Simulation summary

Crystal & System & Theory & Remark & Mean reaction energy (from zero up to this coverage) [eV] \\
\hline
OH-terminated a-Al₂O₃ (rearranged) after substitution of Br for 5.4 OH per nm² & reaction OH(surface) + 1/2 Br2(g) → Br(surface) + 1/2 O2(g) + 1/2 H2(g), 1.11 nm² cell & RPBE//r²SCAN+rVV10 & not checked against measurements; a rebuilt layer, which a real surface needn't reach; one patch of a glass that a learned potential made & 1.91 \\